ScGaAl<sub>2</sub>N<sub>4</sub> (R3m) by r2SCAN -> mean electron mass 1.94 electron masses
LiThNTe (R-3m) by r²SCAN+D4 -> mean electron mass 0.50 electron masses